Computed values

When the initial uptake of trimethylgallium after the inhibitor aniline (100 Pa; a layer with a one-molecule gap in each cell wherever it stays) on bare Mo(110) surface relative to amorphous SiO₂ with 4.1 OH nm⁻² (partial pressure of the precursor: 10 Pa) is calculated with transition-state theory on optB88-vdW//r²SCAN+rVV10 (no better than guessing on published processes) (remark: r2SCAN+rVV10 missed its lab check on sticking probabilities; first steps on ideal surfaces, not a film's selectivity; one patch of a glass that a learned potential made; the limits are for a further step that takes 1 s or no time; the slab has a lower form; this approach missed its lab check on selectivity; uptake on Mo(110) may be too high), the lower limit of log10 of the uptake rate on Mo(110) over that on SiO2 (350 °C) is 0.0 and the upper limit of log10 of the uptake rate on Mo(110) over that on SiO2 (350 °C) is 1.3.